Simulation summary

GGA-PBEsol gives AlGa2N3 [No. 71] (ε_[100] = -1%, uniaxial) (remark: without LO-TO splitting) an ω_max(Γ) of 615 cm-1.
GGA-PBEsol gives LiH [Fm-3m] (-1% biaxial strain in the (001) plane) a theoretical band gap Eg of 2.6 eV.
DFT-LDA gives a sheet of Si3C5 (+0.8% biaxial strain in its plane) a strain energy of 2.339 meV/atom and a mean in-plane stress (σxx + σyy)/2 (negative in compression) of 2.401 N/m.
DFT-LDA predicts that CuZnSe2 [R3m] has a density of states N(E) averaged over approximately EF ± 0.2 eV of 0.490 states/eV per atom and an average electron speed at the Fermi level of 4.488 10⁵ m/s.